LAK on r2SCAN geometries gives an In atom (bonded to 5 O at 2.10 to 2.30 Å) in a-InGaZnO4 cooled at a rate of 270 × 10¹² K/s (sample 5, generated by quenching, no defect introduced) (remark: such values missed their lab check, which had only other elements; a learned potential made the glass) a ¹¹⁵In quadrupolar coupling constant C_Q of 198 MHz.